First-principles data

[DFT (r2SCAN)] TaMoAsP (Imm2), +1.5% uniaxial strain along [100], other dimensions held: mean distance to the nearest neighbour = 2.521 Å, shortest distance from Ta to its first shell of neighbours = 2.539 Å, longest distance from Ta to its first shell of neighbours = 2.631 Å
[hybrid DFT (HSE06)] Ag3BiGa2Se6 (I-4), on the lattice of Ag3InGa2Se6: mean distance to the nearest neighbour = 2.489 Å, mean distance from the Bi site to its 4 nearest neighbours = 2.790 Å